Relaxed structures from a DFT study of a free-standing (001) film of 6 cation layers cut from antipolar orthorhombic (Pbca) Hf0.5Zr0.5O2; indexed on a 10.0 × 5.2 × 5.1 Å cell, Hf and Zr in alternate planes, at +1.5% biaxial strain, bare

They can include metastable forms, forms that only their symmetry keeps from distorting, and reference structures, such as a clean host or a free molecule. Many lattices were held, and may come from another functional. Learned potentials proposed many of the starting structures, and made any amorphous part.

A film (12 Hf, 48 O and 12 Zr atoms), relaxed in r2SCAN+rVV10:
72
Lattice="5.3165 0 0 0 10.1743 0 0 0 29.2" pbc="T T F"
O 4.245 1.072 6.988
O 1.78 6.046 7.056
O 1.808 8.889 7.052
O 1.526 3.07 7.218
Hf 0.823 7.533 8.03
Zr 3.066 10.072 7.978
Hf 0.108 2.152 8.177
Zr 2.304 4.591 8.244
O 4.5 8.71 8.542
O 4.21 3.7 8.594
O 1.426 0.785 9.139
O 1.027 5.919 9.441
O 3.606 5.902 9.558
O 4.032 0.96 9.653
O 1.492 8.34 9.79
O 1.218 3.257 9.871
Zr 4.986 4.665 10.452
Zr 5.193 9.603 10.469
Hf 2.419 1.781 10.818
Hf 2.412 6.818 10.901
O 3.681 3.315 11.293
O 3.806 8.378 11.27
O 1.324 0.236 11.783
O 1.275 5.305 11.915
O 3.99 5.738 12.141
O 4.033 0.616 12.172
O 1.599 2.571 12.612
O 1.562 7.737 12.61
Zr 2.867 4.171 13.091
Zr 2.919 9.274 13.092
Hf 0.23 1.323 13.469
Hf 0.234 6.407 13.489
O 4.307 2.929 13.895
O 4.298 8.012 13.904
O 1.364 9.98 14.423
O 1.359 4.875 14.482
O 3.952 5.313 14.719
O 3.946 0.204 14.785
O 1.033 2.147 15.27
O 1.038 7.236 15.267
Zr 5.081 3.752 15.701
Zr 5.09 8.835 15.73
Hf 2.385 0.88 16.103
Hf 2.438 5.982 16.098
O 3.714 2.428 16.552
O 3.696 7.579 16.568
O 1.283 9.559 17.029
O 1.316 4.453 17.058
O 4.035 4.878 17.29
O 3.987 9.947 17.429
O 1.486 1.775 17.903
O 1.599 6.852 17.868
Zr 2.907 3.326 18.298
Zr 2.888 8.37 18.375
Hf 0.123 0.558 18.743
Hf 0.328 5.499 18.73
O 4.093 6.861 19.331
O 3.851 1.808 19.409
O 1.284 9.223 19.542
O 1.722 4.284 19.626
O 4.318 4.258 19.764
O 3.893 9.371 20.081
O 0.846 1.431 20.622
O 1.158 6.479 20.557
Hf 3.024 5.568 20.881
Zr 5.234 7.999 21.076
Hf 2.267 0.094 21.166
Zr 4.496 2.639 21.22
O 3.825 7.027 21.983
O 3.514 1.255 22.146
O 3.472 4.107 22.116
O 1.148 9.09 22.212

A film (12 Hf, 48 O and 12 Zr atoms), relaxed in r2SCAN+rVV10:
72
Lattice="5.3165 0 0 0 10.1743 0 0 0 29.2" pbc="T T F"
O 4.543 6.985 6.975
O 1.553 4.785 7.225
O 4.699 9.904 7.25
O 3.829 2.468 7.438
Zr 3.625 8.392 7.937
Hf 0.432 6.056 8.245
Zr 2.702 3.723 8.41
Hf 4.887 1.206 8.546
O 1.966 7.345 8.833
O 4.281 4.876 9.188
O 1.234 2.451 9.344
O 4.533 7.542 9.531
O 3.599 10.054 9.555
O 0.926 0.001 9.672
O 1.497 4.993 9.821
O 3.911 2.442 10.131
Hf 2.355 1.096 10.699
Hf 2.627 6.548 10.704
Zr 0.025 3.894 10.865
Zr 5.101 9.057 10.945
O 0.907 7.472 11.555
O 4.093 5.374 11.809
O 3.43 8.051 11.822
O 4.025 0.38 12.128
O 1.659 2.514 12.149
O 1.506 5.199 12.168
O 1.331 10.111 12.156
O 4.543 3.062 12.724
Hf 0.19 1.32 13.344
Zr 2.831 4.093 13.252
Hf 0.223 6.489 13.266
Zr 2.89 9.172 13.488
O 4.718 8.23 14.096
O 1.89 7.512 14.195
O 3.962 5.538 14.454
O 1.442 0.067 14.613
O 1.214 5.154 14.587
O 4.01 0.451 14.746
O 0.766 2.426 15.004
O 3.254 3.143 15.104
Zr 5.083 4.085 15.712
Hf 2.432 1.402 15.934
Hf 2.466 6.407 15.856
Zr 5.141 9.18 15.949
O 3.428 8.15 16.475
O 1.149 0.113 17.031
O 1.324 5.024 17.044
O 3.947 5.468 17.072
O 0.996 7.602 17.051
O 3.878 0.287 17.392
O 4.542 2.964 17.377
O 1.748 2.385 17.645
Zr 2.871 3.97 18.255
Zr 2.63 8.982 18.335
Hf 0.028 1.462 18.496
Hf 0.3 6.183 18.501
O 4.06 7.529 19.068
O 1.158 10.081 19.379
O 1.729 5.088 19.528
O 4.372 4.967 19.645
O 3.439 2.455 19.668
O 1.421 7.538 19.856
O 3.689 9.964 20.013
O 0.689 2.259 20.367
Hf 3.084 6.293 20.654
Zr 5.268 8.81 20.79
Hf 2.223 0.969 20.955
Zr 4.346 3.305 21.263
O 4.141 7.556 21.762
O 3.273 4.818 21.95
O 1.102 9.872 21.974
O 3.427 1.899 22.225
